Calculated properties

According to transition-state theory on optB88-vdW//r2SCAN+rVV10 (no better than guessing on published processes), the initial uptake of MoOCl4 after the inhibitor pyridine (100 Pa; a full layer wherever it stays) on bare TiN(100) versus amorphous Al2O3 with 7.2 OH per nm² (precursor at 10 Pa) (remark: r2SCAN+rVV10 missed its lab check on sticking probabilities; first steps on ideal surfaces, not a film's selectivity; one patch of a glass that a learned potential made; the limits are for a further step that takes 1 s or no time; the slab has a lower form; this approach missed its lab check on selectivity; uptake on TiN(100) may be too high) has a lower bound on log₁₀(r_TiN(100)/r_Al2O3) at 550 °C of -4.8 and an upper estimate of the log10 relative uptake rate, TiN (100) versus Al2O3, at 550 °C of 0.0.